crystal; symmetry; case; theory; result
K3SbCl6; Fm-3m; -; MACE-MPA-0 (machine-learned potential); energy of formation -1.60 eV/atom
gallium bismuth oxide (GaBiO4); P3121; biaxially strained by +1.5% in the (0001) plane; PBE; volume 17.3 Å³/atom